Computed values

formula; space group; method; absorption of a small sphere in water (400 to 700 nm) [μm²/μm³]; absorption of a small sphere in water (700 to 1350 nm) [μm²/μm³]
Mg2ZnBi2; Ibam; r2SCAN+rVV10; 6.3; 2.3
SrPd3Ga9; C2/m; r2SCAN; 12; 3.0
BaFeAl3; Pm-3m; r2SCAN; 11; 4.0
Ti3NiSi3; C2/m; r2SCAN; 14; 5.3
Pd3Te; Fm-3m; r2SCAN; 19; 7.4
SrY4In5; P4/mmm; r2SCAN; 16; 4.5
MgAu4In; Cmmm; r2SCAN; 21; 2.1
Ca2Pd5Cu2Ge; P4/mbm; r2SCAN; 17; 5.8